First-principles data

Compound & System & Functional & Remark & d_min(H_ads-Cu_surf) [Å] \\
\hline
SiH₃(OH)/Cu(111), clean surface & coverage 1.14 per nm², intact & rev-vdW-DF2 & at best metastable, as a reacted form is lower in r2SCAN+rVV10 & 1.62 \\